amorphous InGaZnO4 (cooled at 3 K/ps), O atom (neighbours Ga at 1.85 Å (which has 3 O), In at 2.18 Å (5 O), In at 2.20 Å (6 O); 3.18 Å from the defect) at an O vacancy (charge +1; the missing O was bonded to 1 Ga and 3 Zn; nearest metals Ga at 1.8 Å, Zn at 2.1 Å, Zn at 2.9 Å, Zn at 3.1 Å and Ga at 3.3 Å) by HSE06 on r2SCAN geometries (remark: not checked against measurements; a learned potential made the glass; it may ionize in a larger cell; this form is never the stable one in HSE06) => ¹⁷O isotropic hfcc -39.9 MHz, smallest-magnitude principal value of the ¹⁷O hyperfine tensor -29.1 MHz, ¹⁷O hyperfine principal value (intermediate in magnitude) -29.4 MHz, ¹⁷O HFC tensor principal value of greatest magnitude -61.2 MHz